compound, symmetry, system, theory, remark, result
La3MgN, "Pm-3m, No. 221", -, DFT-PBEsol, -, computed band gap 0.0 eV
PbZrO3 (lead zirconium oxide), "R-3, No. 148", -, r²SCAN+rVV10, -, shear modulus 28 GPa; Young's modulus 72 GPa
Ba3Ta2O7, "I4/mmm, No. 139", -, DFT (r2SCAN), -, elongation of the equilibrium shape 1; flatness of the equilibrium shape 2.05; share of the equilibrium shape on its main form of face 47 %; mean surface energy of the equilibrium shape 0.73 J/m²; formation energy of a 5 nm particle -2.995 eV per atom; sphericity of the equilibrium shape 0.84
TiTa3B4, "Pmm2, No. 25", -, DFT (r2SCAN), -, shear modulus 222 GPa; Young's modulus 527 GPa
CuBe2GaS4, "I-4, No. 82", -, r²SCAN+rVV10, -, density 3.58 g/cm³; energy above competing phases 14 meV/atom; cohesive energy 4.36 eV/atom
Sr2CuIn3, Cm, -, r²SCAN+rVV10, -, bulk modulus 45 GPa
Sc2SbSe, Pmmn, -, r²SCAN+rVV10, -, volume 23 Å³ per atom
Na3WN3, Cc, (11-1) surface, DFT (r2SCAN), -, surface energy 0.8 J/m²
Sr4CoIr3O12, "P-1, No. 2", -, DFT (r2SCAN), -, largest atomic moment 2.75 μB; magnetisation 0.38 T; size of the spin polarisation at Fermi level 99 %; lead of parallel spins over the best other order 13 meV per magnetic atom
Ti3GaC, "Cmcm, No. 63", isolated Zr impurity, DFT (r2SCAN), -, heat of solution of Zr -0.15 eV; heat of solution of Zr at saturation 0.27 eV; change of volume by one atom of Zr 6.0 Å³
Ruddlesden–Popper Ba3Zr2O7, -, "neutral V_O, in the oxygen-rich limit", DFT (r2SCAN), -, formation energy 6.7 eV
SrSe2O5 (strontium diselenite), "P-1, No. 2", -, hybrid DFT (HSE06), -, computed least direct gap 4.78 eV; computed band gap with spin-orbit coupling 4.74 eV
YAlSe3, Pm, -, TASK, -, computed excess of the least direct gap over the band gap in TASK 0.07 eV
TbMgGa, "P-62m, No. 189", (0001) surface, r²SCAN+rVV10, -, surface energy 1.6 J/m²
KSmO2, "R-3m, No. 166", -, DFT (r2SCAN), 4f levels left out, computed band gap 4.2 eV
Ir3Sn4, "Pnma, No. 62", -, DFT (r2SCAN), -, bulk modulus 141 GPa
K2GeAs2, "Ibam, No. 72", -, hybrid DFT (HSE06), -, computed least direct gap 1.71 eV; computed band gap with spin-orbit coupling 1.58 eV
CuZn2AlS4, "I-42m, No. 121", (102) surface, DFT (r2SCAN), "on (102), next to Al and S", barrier to splitting gaseous H2 in r2SCAN 0.55 eV; barrier to splitting adsorbed H2 in r2SCAN 0.64 eV; transition-state energy for splitting H2 in r2SCAN 0.55 eV; energy of H2's fragments side by side in r2SCAN -0.09 eV
PrAgZnAs2, "P3m1, No. 156", -, DFT (r2SCAN), -, bulk modulus 76 GPa
Ir3Al5, "C2/c, No. 15", -, DFT (r2SCAN), -, formation energy -0.8 eV per atom
calcite-type aluminium orthoborate, "R-3c, No. 167", (10-14) surface, band alignment in G0W0 (on r²SCAN's bands), -, ionisation energy by G0W0 10.26 eV; electron affinity by G0W0 at the most stable face 0.81 eV
CuIn2AsS2, I-4m2, interstitial N, "the study of a defect (r²SCAN, against HSE06's band edges)", -, "defect's formation energy in mid-gap, under the growth that favours it 3.54 eV; interstitial's formation energy in mid-gap, from its element 2.51 eV"
CaTiPd6, "P4/mmm, No. 123", -, DFT (r2SCAN), -, density 9.47 g/cm³; energy above competing phases 16 meV/atom; cohesive energy 4.52 eV/atom; states at Fermi level 0.61 per eV per atom
Zr5Sn5O14, "P1, No. 1", (110) surface, r²SCAN+U+rVV10, -, surface energy 0.7 J/m²
RbSbF5, P1, -, r²SCAN+rVV10, -, density 4.19 g/cm³; energy above competing phases 33 meV/atom; cohesive energy 3.92 eV/atom
Bi2WO6 (bismuth tungsten oxide), "C2/m, No. 12", -, r²SCAN+rVV10, -, "electrons' distance to the next band at their edge 0.19 eV; holes' least distance to the next band, among the states near their edge 0.01 eV; hole mass in the lightest direction 1.07 mₑ; hole mass in the heaviest direction 30.35 mₑ; distance from the holes' edge to the other spin's 0.00 eV; holes' distance to the next band at their edge 0.17 eV"
LiGe2N3, "Cmc2_1, No. 36", neutral V_N, DFT (r2SCAN), -, change of the net moment by a vacancy 1 μB
In3Te4, R-3m, -, r²SCAN+rVV10, -, formation energy -0.3 eV per atom
antiperovskite Ca3AuN, -, (211) surface, r²SCAN+rVV10, -, surface energy 1.0 J/m²
KGeON, Pca21, -, r²SCAN+rVV10, -, volume 15 Å³ per atom
Ag2ZnSiTe4, "I-42m, No. 121", -, hybrid DFT (HSE06), -, computed least direct gap 0.96 eV
BaSr2SiO5, "I4/mcm, No. 140", -, DFT (r2SCAN), -, bulk modulus 94 GPa